* intermetallic LaCuAu$_{11}$ (C2/m): r²SCAN mean interband ε2 from 800 to 2500 nm 52
* lanthanum magnesium iridium silicide LaMgIrSi$_{2}$ (I-4m2): r²SCAN electrons per atom (filled shells, Si 3p) 3.2, band centre from the Fermi level (filled shells, Si 3p) -3.05 eV
* intermetallic Mg$_{2}$ZnBi$_{2}$ (Ibam): r²SCAN+rVV10 states at the Fermi level 0.16 per eV per atom
* intermetallic Y$_{5}$PdIn$_{4}$ (P4/mmm): r²SCAN bulk modulus 67 GPa
* bismuth palladium oxide BiPd$_{2}$O$_{4}$ (I4$_{1}$/a): r²SCAN resistivity times mean free path along worst axis 203 ×10⁻¹⁶ Ω m²
* LiTlZnBr4 (P21/m): r²SCAN+rVV10 shifted to the HSE06 gap refractive index at 589 nm (along b) 1.96, refractive index at 589 nm (at 4° from a) 1.99, refractive index at 589 nm (nearly perpendicular to the ab plane) 2.04
* ZnCrO$_{5}$P (C2/c): r²SCAN+U electron mass (at 3° from the normal to the bc plane) 1.3 m_e, electron mass (along b) 2.9 m_e, electron mass (at 3° from c) 11 m_e
* intermetallic Ba$_{2}$Ir$_{3}$Al$_{9}$ (Cmcm): r²SCAN mean interband ε2 from 800 to 2500 nm 20